| Formula | Space group | Theory | Result |
|---|---|---|---|
| Ga1 Mg2 | P-62m | DFT-r2SCAN | bulk resistivity times mean free path along the axis where the product is largest 23.7 ×10⁻¹⁶ Ω m² |
| Nb2VRu | P4/mmm | DFT-r2SCAN | bulk resistivity times mean free path along the axis where the product is largest 14.4 ×10⁻¹⁶ Ω m² |
| Cr2 Hf1 Li3 S6 | C2/m | DFT-r2SCAN | bulk resistivity times mean free path along the axis where the product is largest 125 ×10⁻¹⁶ Ω m² |
| Cs3KCd2F9 | P-3m1 | DFT-r2SCAN | bulk resistivity times mean free path along the axis where the product is largest 217 ×10⁻¹⁶ Ω m²; current spin polarization -100 % |
| Ac1 Am1 N2 | R-3m | DFT-r2SCAN | bulk resistivity times mean free path along the axis where the product is largest 65.6 ×10⁻¹⁶ Ω m²; current spin polarization 87 % |
| Al1 Cu3 Sc2 | P63/mmc | DFT-r2SCAN | bulk resistivity times mean free path along the axis where the product is largest 14.1 ×10⁻¹⁶ Ω m² |
| As1 Te4 Y5 | I4/mmm | r2SCAN+rVV10 | bulk resistivity times mean free path along the axis where the product is largest 97.6 ×10⁻¹⁶ Ω m² |
| Pd6 Pt1 W1 | Amm2 | DFT-r2SCAN | bulk resistivity times mean free path along the axis where the product is largest 23.3 ×10⁻¹⁶ Ω m² |